First-principles data

We ran r²SCAN on PbSi3C3Sn (P3m1) (-0.8% biaxial strain in the (0001) plane) (remark: doubtful: the k-mesh, or the interpolation on it, may be too coarse) and found that its density of states within about 0.2 eV of the Fermi energy is 0.171 states/eV per atom.
When HfMoN2 (P-3m1) is calculated with GGA-PBEsol, the density of states within about 0.2 eV of the Fermi energy is 0.292 states/eV per atom.